Calculated properties

HSE06 predicts that tetragonal TiAgAl2 [I-4m2] has an electronic density of states near the Fermi level (within about 0.2 eV) of 0.610 states/eV per atom and a ⟨vF⟩ of 5.075 10⁵ m/s.